According to ωB97M-V//ωB97X-D3(BJ), the gas-phase dissociative electron attachment e⁻ + InMe2(OCH2CF3) → InMe(OCH2CF3) + CH3⁻ (remark: not checked against measurements) has a thermodynamic threshold (T = 0 K) of 2.69 eV.
At the PBE0-D3(BJ)//ωB97X-D3(BJ) level, the gas-phase ion-pair formation e⁻ + n-C3F7I → CF2ICF2⁻ (as loosely held pieces) + CF3⁺ + e⁻ (parent molecule: heptafluoro-1-iodopropane) (remark: not checked against measurements) shows a thermodynamic threshold (T = 0 K) of 9.68 eV.
According to CCSD(T)//ωB97X-D3(BJ), the EI fragmentation MgBr + e⁻ → Br⁺ + Mg + 2e⁻ in the gas phase (remark: not checked against measurements) has a thermodynamic threshold (T = 0 K) of 14.26 eV.
At the B2GP-PLYP-D3(BJ)//ωB97X-D3(BJ) level, the N⁺ + NCC⁻ ion-pair channel of gas-phase C2N2 under electron impact (parent molecule: cyanogen) (remark: not checked against measurements) shows a thermodynamic threshold (T = 0 K) of 20.47 eV.
According to CCSD(T)//ωB97X-D3(BJ), ion-pair production in the gas phase (e + BFI → BI⁺ + F⁻ + e) (remark: not checked against measurements) has a thermodynamic threshold (T = 0 K) of 11.42 eV.
According to r2SCAN-D4//ωB97X-D3(BJ), the gas-phase ion-pair formation e⁻ + InMe3(C2H4) → InMe2(C2H4)⁺ + CH3⁻ + e⁻ (remark: not checked against measurements) has a thermodynamic threshold (T = 0 K) of 8.06 eV.
According to CCSD(T)//ωB97X-D3(BJ), dissociative electron ionisation of an isolated BF3 molecule giving neutral BF2, F⁺ and 2 outgoing electrons (remark: not checked against measurements) has a thermodynamic threshold (T = 0 K) of 24.65 eV.
At the B2GP-PLYP-D3(BJ)//ωB97X-D3(BJ) level, the gas-phase dissociative ionization e⁻ + SnMe3 → SnMe2 + CH3⁺ + 2 e⁻ (remark: not checked against measurements) shows a thermodynamic threshold (T = 0 K) of 11.35 eV.
At the CCSD(T)//ωB97X-D3(BJ) level, ion-pair production in the gas phase (e + SbOCl → SbCl⁺ + O⁻ + e) (remark: not checked against measurements) shows a thermodynamic threshold (T = 0 K) of 11.53 eV.
According to r2SCAN-D4//ωB97X-D3(BJ), the gas-phase ion-pair formation e⁻ + SiF2Br2 → SiFBr2⁺ + F⁻ + e⁻ (remark: not checked against measurements) has a thermodynamic threshold (T = 0 K) of 11.19 eV.
At the PBE0-D3(BJ)//ωB97X-D3(BJ) level, the reaction GaClBr2(g) + e⁻ → GaClBr⁻(g) + Br(g) (remark: not checked against measurements) shows a thermodynamic threshold (T = 0 K) of 0.47 eV.
According to r2SCAN-D4//ωB97X-D3(BJ), the gas-phase dissociative ionization e⁻ + AlMe(SMe) → AlMe⁺ + SMe + 2 e⁻ (remark: not checked against measurements) has a thermodynamic threshold (T = 0 K) of 10.13 eV.
According to B2GP-PLYP-D3(BJ)//ωB97X-D3(BJ), dissociative ionization of gas-phase MoO2Cl2(AsH3) by electron impact to give MoOCl2(AsH3)⁺ + O + 2e⁻ (remark: not checked against measurements) has a thermodynamic threshold (T = 0 K) of 13.23 eV.
According to PBE0-D3(BJ)//ωB97X-D3(BJ), the gas-phase dissociative ionization e⁻ + GeH3Me → GeH3⁺ + CH3 + 2 e⁻ (remark: not checked against measurements) has a thermodynamic threshold (T = 0 K) of 11.25 eV.
According to ωB97M-V//ωB97X-D3(BJ), the gas-phase dissociative ionization e⁻ + WO2Cl2 → WO2Cl⁺ + Cl + 2 e⁻ (remark: not checked against measurements) has a thermodynamic threshold (T = 0 K) of 14.13 eV.
According to B2GP-PLYP-D3(BJ)//ωB97X-D3(BJ), the gas-phase dissociative ionization e⁻ + Hacnac → acnac⁺ (rearranged) + H + 2 e⁻ (parent molecule: 4-methylamino-3-penten-2-one, acnac: the neutral radical of the 4-methylamino-3-penten-2-onato ligand) (remark: this method's mean absolute error is over its lab check's limit) has a thermodynamic threshold (T = 0 K) of 10.08 eV.
According to CCSD(T)//ωB97X-D3(BJ), the gas-phase dissociative ionization e⁻ + GaCl(OEt) → GaCl⁺ + OEt + 2 e⁻ (remark: not checked against measurements; a structure keeps a stray imaginary mode) has a thermodynamic threshold (T = 0 K) of 11.45 eV.
At the B2GP-PLYP-D3(BJ)//ωB97X-D3(BJ) level, the gas-phase dissociative ionization e⁻ + SeMe → Se⁺ + CH3 + 2 e⁻ (remark: not checked against measurements) shows a thermodynamic threshold (T = 0 K) of 12.23 eV.
At the PBE0-D3(BJ)//ωB97X-D3(BJ) level, the gas-phase dissociative electron attachment e⁻ + MoCl5(NMe3) → MoCl4(NMe3)⁻ + Cl (remark: not checked against measurements) shows a thermodynamic threshold (T = 0 K) of -0.86 eV.
At the PBE0-D3(BJ)//ωB97X-D3(BJ) level, the reaction InH2Br(g) + e⁻ → InHBr⁻(g) + H(g) (remark: not checked against measurements) shows a thermodynamic threshold (T = 0 K) of 0.60 eV.
At the CCSD(T)//ωB97X-D3(BJ) level, dissociative electron attachment to gas-phase PtCl(CO)2 yielding Cl⁻ and Pt(CO)2 (remark: not checked against measurements) shows a thermodynamic threshold (T = 0 K) of -1.57 eV.
According to B2GP-PLYP-D3(BJ)//ωB97X-D3(BJ), ion-pair production in the gas phase (e + SiClBr3 → SiBr3⁺ + Cl⁻ + e) (remark: not checked against measurements) has a thermodynamic threshold (T = 0 K) of 8.48 eV.
At the PBE0-D3(BJ)//ωB97X-D3(BJ) level, the gas-phase dissociative ionization e⁻ + GeF2(OH) → GeF(OH) + F⁺ + 2 e⁻ (remark: not checked against measurements) shows a thermodynamic threshold (T = 0 K) of 20.37 eV.
According to CCSD(T)//ωB97X-D3(BJ), dissociative electron ionisation of an isolated AlFI2 molecule giving neutral AlFI, I⁺ and 2 outgoing electrons (remark: not checked against measurements) has a thermodynamic threshold (T = 0 K) of 13.64 eV.